Computed values

With DFT (r2SCAN), we obtain for the (120) surface of NbO2Cl (P4/n) a surface energy of 0.31 J/m2.
With DFT (r2SCAN), we obtain for a neutral Pd vacancy in SrPd2Pt3 (P6/mmm) a change of the net moment by a vacancy of 0.00 μB.
With DFT (r2SCAN), we obtain for trigonal LiCuMgSe<sub>2</sub> (P3m1) a density of 4.66 g/cm³, an energy above competing phases of 52 meV/atom and a cohesive energy of 3.46 eV/atom.
Calculations on La3YSe6 (Ia-3) with DFT (r2SCAN) yield a formation energy of -2.27 eV/atom.
Calculations on a monoclinic LaHfTaW<sub>2</sub>MoS<sub>10</sub>(010) slab (P2<sub>1</sub>/m) with HSE06, as a correction to r²SCAN+rVV10 yield an ionisation energy by HSE06 at the most stable face of 2.75 eV and an electron affinity by HSE06 of 1.62 eV.
Calculations on triclinic Li<sub>4</sub>Mg<sub>2</sub>GeSi<sub>3</sub>Te<sub>4</sub>Se<sub>8</sub> (P1) with r²SCANh yield a magnetic moment of 0.00 μB/atom.
With DFT (r2SCAN), we obtain for a neutral O vacancy (V<sub>O</sub>) in tetragonal Nb<sub>24</sub>O<sub>25</sub> (P4/mmm) a change of the net moment by a vacancy of 0.00 μB.
Calculations on a tetragonal La<sub>2</sub>SiO<sub>3</sub>S<sub>2</sub>(001) slab (I4/m) with DFT (r2SCAN) yield a surface energy of 0.82 J/m2.